First-principles data

PBEsol gives chlorine on the oxygen site (6-fold site) in Cu$_{2}$O$_{3}$Sr [Cmmm, No. 65] (1/18 substitution) a substitution energy of 2.0 eV.
PBEsol gives nickel on the cobalt site in AlBe$_{4}$Co [F$\bar{4}$3m, No. 216] (1/8 substitution) a substitution energy of 0.4 eV.
PBEsol gives lead on the gallium site in F$_{6}$GaIn$_{2}$Na [Fm$\bar{3}$m, No. 225] (1/4 substitution) a substitution energy of 2.6 eV.
HSE06 predicts that boron on the zinc site in stannite Cu$_{2}$GeS$_{4}$Zn [I$\bar{4}$2m, No. 121] (1/4 substitution) (remark: doubtful: it includes the strain energy of another functional's geometry) has a substitution energy of 2.8 eV.
r²SCAN predicts that gallium on the boron site (next to 2 P and 2 Sb) in AsB$_{4}$P$_{2}$Sb [Pmm2, No. 25] (1/16 substitution) has a substitution energy of 1.2 eV.
PBEsol gives germanium on the silicon site in Si$_{3}$Zr$_{5}$ [P$\bar{3}$1m, No. 162] (1/18 substitution) a substitution energy of 0.0 eV.
BEEF-vdW gives tungsten on the molybdenum site (3-fold site) in CHfMoN [P31m, No. 157] (1/9 substitution) (remark: doubtful: it includes the strain energy of another functional's geometry) a substitution energy of 0.2 eV.
PBEsol predicts that molybdenum on the ruthenium site (next to 4 Al and 4 Ti) in Al$_{2}$IrRu$_{3}$Ti$_{2}$ [P4/mmm, No. 123] (1/12 substitution) has a substitution energy of 2.1 eV.